CdAt2 (R-3m) was studied in r²SCAN+D3(BJ) (remark: doubtful), where its CBM effective mass equals 0.14 m_0. BaSI (C2/m) was studied in GGA-PBEsol (remark: doubtful), where its CBM effective mass equals 0.71 m_0. Se5S3 (P1) was studied in PBEsol+D3 (remark: doubtful: the gap is so narrow that the bands may be inverted), where its CBM effective mass equals 0.18 m_0. A 2D form of ordered GaTe0.5S0.5 (P-3m1) (thickness of 2 layers) was studied in DFT-LDA, where its CBM effective mass equals 0.15 m_0. CrCl2I (Cmcm) was studied in r²SCAN+rVV10 (remark: not the ground state; doubtful), where its CBM effective mass equals 0.48 m_0. BaSrBiAt (R3m) was studied in r²SCAN+D4+SOC, where its CBM effective mass equals 0.16 m_0. Cs2MgBr4 (I4/mmm) was studied in r²SCAN, where its CBM effective mass equals 0.38 m_0. Within HISS, Ti2FePtSb2 (I-42d) (remark: doubtful) is found to have a CBM effective mass of 2.04 m_0. Within GGA-PBEsol, Ba5SrZrO8 (Immm) is found to have a CBM effective mass of 0.64 m_0. A 2D form of NbSe2Br2 (C2/m) (1L) was studied in MS1, where its CBM effective mass equals 0.90 m_0. Within rVV10, ordered SnS0.25Se1.75 (Cm) (remark: doubtful: the gap is so narrow that the bands may be inverted) is found to have a CBM effective mass of 0.26 m_0. Within r²SCAN, K2NaBi (P63/mmc) is found to have a CBM effective mass of 0.09 m_0. Within r²SCAN+D3(BJ), a 2D form of AgP2BiSe6 (R-3) (thickness of 2 layers) (remark: doubtful) is found to have a CBM effective mass of 0.23 m_0. Within GGA-PBEsol, In3AsS3 (Cm) (remark: doubtful: the gap is so narrow that the bands may be inverted) is found to have a CBM effective mass of 0.09 m_0. A sheet of InSbSSe2 (P3m1) (2 layers) was studied in HSE06+D3(BJ), where its CBM effective mass equals 0.18 m_0. Within r²SCAN, ordered In0.5Al0.5P0.25Sb0.25As0.5 (Cmm2) is found to have a CBM effective mass of 0.11 m_0. Within PBEsol+SOC, TiMnPtAl (F-43m) (remark: doubtful: the gap is so narrow that the bands may be inverted) is found to have a CBM effective mass of 0.80 m_0. Li2CaBr4 (C2/m) was studied in HSE, where its CBM effective mass equals 0.37 m_0. CdGaSbSe (R3m) was studied in r²SCAN+SOC, where its CBM effective mass equals 0.04 m_0. BaTiNiAs2 (I-4m2) was studied in HSE, where its CBM effective mass equals 0.29 m_0. Sr2CaIn4O9 (R32) was studied in N12, where its CBM effective mass equals 0.32 m_0. CsRbO (R3m) was studied in r²SCAN (remark: doubtful: it relaxed to a cell whose proportions differ from the given one's by over 8%), where its CBM effective mass equals 0.38 m_0. Ba2PbZr3O9 (C2) was studied in TASK, where its CBM effective mass equals 0.68 m_0. Within rev-vdW-DF2, LaFI2 (P63/mmc) is found to have a CBM effective mass of 1.30 m_0.